A surface Mo atom (bonded to 2 O and 10 Mo, and to O of the adsorbate; 1.1 Å below the adsorbate-free surface's top heavy atom) beside intact adsorbed tricarbonyl(2,3-dimethylbutadiene)ruthenium on Mo(110), with half a layer of O in threefold hollows (2×1) (coverage 0.89 per nm²) was studied in r2SCAN on r2SCAN+rVV10 geometries (remark: at best metastable, as a reacted form is lower), where its Bader charge of Mo (ground state) equals 0.79 e and its Bader charge of Mo (with the core hole, counting its charge) equals 0.33 e. A molybdenum substitutional on titanium (Mo<sub>Ti</sub>) in TiTaN<sub>2</sub> (I4<sub>1</sub>/amd, no. 141) (chemically ordered alloy) was studied in DFT-r2SCAN, where its Bader charge of Mo equals 1.19 e, its magnetic moment of Mo equals 0.0 μB, its relaxation volume equals 3.1 Å³, its shortest Mo-N distance equals 2.18 Å and its shortest Mo-Ta distance equals 2.76 Å. Within r2SCAN on r2SCAN+rVV10 geometries, a Mo atom (in ClMoO2; bonded to 2 O and Cl, and to Si of the surface) of the adsorbed product of the step Si-H* + MoO2Cl2 → Si-MoO2Cl* + HCl on H-terminated Si(111) (one H per top-layer Si atom) (0.87 nm⁻² coverage) (remark: the product may have lower forms; less sure, as electrons probably drifted into a level that the hole pulls down) is found to have a Bader charge of Mo (with the core hole, counting its charge) of 1.58 e and an adsorbate's gain of Bader electrons with the core hole (which overstates the charge transfer) of 0.85. Within r2SCAN on r2SCAN+rVV10 geometries, a Mo atom (in ClMoO2; bonded to 2 O and Cl, and to 2 O of the surface) of reacted MoO2Cl2 (split into ClMoO2 (on Hf and O) and Cl (on Hf)) on bare monoclinic HfO2(001) (coverage 0.95 per nm²) (remark: the surface is metastable, as it has a lower form; other products may be lower; less sure, as electrons probably drifted into a level that the hole pulls down) is found to have a Bader charge of Mo (with the core hole, counting its charge) of 2.41 e and an adsorbate's gain of Bader electrons with the core hole (which overstates the charge transfer) of 0.65.